Calculated properties

Compound; Space group; System; Method; Mean radial displacement of the defect's first coordination shell (positive outward) [Å]; Displacement d_max of the most displaced host atom [Å]
MgGaAlO4; C2/m; neutral O vacancy (next to 1 Al, 1 Ga and 2 Mg), 42-atom cell; r2SCAN meta-GGA; -0.061; 0.507
In2Al2P3As; Cm; neutral Al vacancy (next to 1 As and 3 P), 32-atom cell; r2SCAN meta-GGA; -0.574; 2.166
Ga₈TeSe₆S; #156; neutral Ga monovacancy (V_Ga) (site 6 of 8), 48-atom host supercell; r²SCAN+D3(BJ); -0.640; 2.293
TaNbMoP3; Cm; neutral Ta-on-Mo antisite, 36-atom cell; r2SCAN meta-GGA; 0.023; 0.025
La₂Pd₄InSi₃; #115; neutral La monovacancy (V_La), 30-atom host supercell; r2SCAN meta-GGA; -0.028; 0.172
CoTi₂Si₂; #127; neutral Ti monovacancy (V_Ti), 30-atom host supercell; r2SCAN meta-GGA; -0.023; 0.243
LaY₅As₆; #12; neutral Y monovacancy (V_Y) (site 2 of 3), 36-atom host supercell; r2SCAN meta-GGA; 0.072; 0.080
Y₄SiPTe₂; #10; neutral Y monovacancy (V_Y) (next to 2 P, 1 Si and 3 Te), 32-atom host supercell; r2SCAN meta-GGA; 0.044; 0.117
Mg₂Sc₂Ag₃Zn; #115; neutral Ag antisite on the Sc site (Ag_Sc), 32-atom host supercell; r2SCAN meta-GGA; -0.018; 0.045
Li₂SrSnSe₄; #121; neutral Sr antisite on the Li site (Sr_Li), 32-atom host supercell; r2SCAN meta-GGA; 0.172; 0.459
InAlPAs; #25; neutral Al monovacancy (V_Al) (next to 4 As), 32-atom host supercell; r2SCAN meta-GGA; -0.055; 0.188
In₃AlN₄; #31; neutral N monovacancy (V_N) (site 1 of 4), 32-atom host supercell; r2SCAN meta-GGA; -0.090; 0.161